Task: estimate the r²SCAN+U result for Mn3Ga2O8 [C2/m].
Answer: energy separation to the next valence band of the same spin 0.51 eV

Task: estimate the r²SCAN result for Mg2InGa [P4/mmm].
Answer: imaginary dielectric function ε2 (interband only) at 3 eV 9.7 and imaginary dielectric function ε2 (interband only) at 5 eV 1.5